Calculated properties

| crystal | symmetry | method | mean electron effective mass [m_e] |
|---|---|---|---|
| C7H5AgN2 | P21/c | r2SCAN+rVV10 | 4.00 |